tetragonal RuMnSi2 [P4/mmm] by r2SCAN meta-GGA => C11 441 GPa, C12 175 GPa, C13 153 GPa, C33 491 GPa, C44 87.5 GPa, C66 81.6 GPa
Hf4AlC2Sb [P-6m2] by r2SCAN meta-GGA => avg. Bader charge (Hf) 1.62 e, avg. Bader charge (Al) -0.90 e, avg. Bader charge (C) -2.27 e, avg. Bader charge (Sb) -1.04 e
Sr2Rh2Cu15 [R-3m] by r2SCAN meta-GGA => ε2^inter(0.5 eV) 110, ε2^inter(0.75 eV) 62, ε2^inter(1 eV) 41, ε2^inter(1.25 eV) 29, ε2^inter(1.5 eV) 25, ε2^inter(2 eV) 19
tetragonal Ca3CoSe4O12 [I4_1/a] by r2SCAN+U => C16 -2.4 GPa
orthorhombic NbTi3C4 [Cmmm] by r2SCAN meta-GGA => L* 73, redness (a*) 0.00, CIELAB yellow-blue coordinate b* -2, chroma (C*ab) 2
orthorhombic Ni3Mo2Si [Amm2] by r2SCAN meta-GGA => magnetization 0.10 T, spin polarization at the Fermi level 20 %
Sc9MgHf2 [P4/mmm] by r2SCAN meta-GGA => B0 60 GPa
orthorhombic PdSc3Si2 [Pnma] by r2SCAN meta-GGA => avg. Bader charge (Sc) 1.53 e, avg. Bader charge (Pd) -1.49 e, avg. Bader charge (Si) -1.55 e
CaNiCu [Imma] by r2SCAN meta-GGA => L* 82, redness (a*) 1, CIELAB yellow-blue coordinate b* 3, chroma (C*ab) 3
tetragonal ZnRh4Sr2Sb3 [P-4m2] by r2SCAN meta-GGA => computed E_gap 0.00 eV
tetragonal AlMnZr2 [P4/mmm] by r2SCAN meta-GGA => cell volume per atom 19.1 Å³/atom
Cu2FeGeS4 [I-4] by r2SCAN meta-GGA => energy above hull (E_hull) 0.0 meV/atom, cohesive energy 3.99 eV/atom, ρ 4.32 g/cm3 [experiment: Cu2FeGeS4 (tetragonal, I-42m): density 4.25 g/cm³ (experimental density)]
U3MnSb5 [P63/mcm] by r2SCAN meta-GGA => avg. Bader charge (U) 1.40 e, avg. Bader charge (Mn) 0.74 e, avg. Bader charge (Sb) -0.99 e
rhombohedral Al3MgGe3 [R-3] by r2SCAN meta-GGA => C11 119 GPa, C12 46.2 GPa, C13 25.2 GPa, C33 73.1 GPa, C44 18.8 GPa, C14 0.5 GPa
RbAu(SO4)2 [P-1] by HSE06 hybrid DFT => computed minimum direct energy gap 3.61 eV, computed band gap including spin-orbit coupling 3.52 eV, computed direct gap Eg,dir with spin-orbit coupling included 3.68 eV
orthorhombic Cd2HgO3 [Imm2] by r2SCAN meta-GGA => cell volume per atom 16.8 Å³/atom